According to LDA, TeSeO6 (space group R-3, #148) (remark: doubtful) has a static permittivity of 18. According to PBEsol, Cu2Al2TeSeS2 (space group P1, #1) (remark: doubtful) has a static permittivity of 10. At the r2SCAN level, Sr2AsBr (space group R-3m) (+2.4% biaxial strain in the (0001) plane) shows a static permittivity of 12. At the r2SCAN level, CaAlNO (space group Pmc2_1, #26) shows a static permittivity of 9. According to PBEsol, In2GaAl2P5 (space group I-4m2, #119) ([110]–[001] shear strain: +1.5%) has a static permittivity of 12. According to r2SCAN, RbCsK3F5 (space group Cm, #8) has a static permittivity of 7. At the r2SCAN level, Rh2O3(II)-type gallium oxide ((100) in-plane biaxial strain of +2%) shows a static permittivity of 16. As measured, unstrained Ga2O3 (β, monoclinic, C2/m) has a static permittivity of 10. According to PBEsol, IrSnS (space group P2_1/c, #14) (remark: doubtful) has a static permittivity of 28. At the PBEsol level, Mg3ZnSe2Te2 (space group R3m, #160) (remark: doubtful) shows a static permittivity of 9. According to r²SCAN+D4, Ga2AlBP4 (space group Amm2, #38) (under uniaxial strain of -4.5% in the [010] direction, other dimensions fixed) (remark: doubtful) has a static permittivity of 11. According to PBEsol, Na2In2OSe3 (space group C2, #5) (remark: doubtful) has a static permittivity of 10. At the PBEsol level, MgCd3SeTe3 (space group Amm2, #38) (remark: doubtful) shows a static permittivity of 12. According to r2SCAN, KCdSbCl6 (space group P312, #149) has a static permittivity of 12. According to PBEsol, Ta5NbN10 (space group Amm2, #38) (remark: doubtful) has a static permittivity of 47. At the PBEsol level, Ag2CdO4 (space group I4_1/a, #88) (remark: doubtful) shows a static permittivity of 15. At the PBEsol level, CaCdH2O2F2 (space group Pm, #6) shows a static permittivity of 8. According to PBEsol, MgY2SnO6 (space group R-3, #148) has a static permittivity of 15. At the r2SCAN level, Be2Sn2P3As (space group C2) (-1.2% biaxial strain in the (001) plane) (remark: doubtful) shows a static permittivity of 12. According to r2SCAN, BaCa3S4 (space group Cmmm, #65) has a static permittivity of 13. At the r2SCAN level, LuMgPO (space group R-3m, #166) shows a static permittivity of 16. According to BLYP, InGaAl2P4 (space group I-4) has a static permittivity of 12. At the PBEsol level, LiNbOsPb (space group F-43m, #216) (using the LiNbOsSn cell parameters) shows a static permittivity of 46. At the PBEsol level, Al5P2As3 (space group R3m) shows a static permittivity of 11. According to PBEsol, CsK2Al3Bi3H3 (space group R3) (remark: doubtful) has a static permittivity of 13.